strontium-doped tetragonal ZrO2 (space group P42/nmc) with Sr on 3.12% of its cation sites and compensating vacancies on 1.56% of its O sites, Zr31SrO63 SQS supercell, one configuration, matched to the polar phase's (111) plane at +2% biaxial strain, own lowest-energy orientation / r2SCAN (remark: not checked against measurements; the tetragonal cell is distorted, and is tetragonal only on average) / average high-frequency dielectric constant ε_∞: 4.97